DFT results

- an O vacancy near the interface of SiO2 on 4H-SiC(11-20), 1.7 Å into the amorphous SiO2 from interface 2, at a site bonded to 2 Si: TASK (remark: one site in one model; one charge is only metastable; the same calculation in HSE06 missed its lab check) E_t − E_v (0/-1), 4H-SiC 3.28 eV
- O-vacancy defect near the Al2O3–4H-SiC(0001) interface, depth 2.2 Å in a-Al2O3 from interface 2 with the C face (000-1) of 4H-SiC, site with 3 Al neighbours: r²SCAN (remark: one site in one model; a metastable level in HSE06; includes a wider rearrangement of the stack; not converged with the cell's size; a lower structure may be missing; the same calculation in HSE06 missed its lab check) E_t − E_v (+2/+1), 4H-SiC 1.29 eV